{"compound": "Ge(100)-(2×1), with one H on each dimer atom", "system": "those unreacted Ge-H bonds that were held in place (7 per cell) around the step Ge-H* + Hf(NEtMe)4 → Ge-NEtMe* + HfH(NEtMe)3, 1.3 nm² cell", "method": "finite-field PBEsol", "remark": "not checked against measurements; each bond is taken as a local mode", "ΣI_IR of their stretches (before the step, E ∥ surface normal) [km/mol]": 176}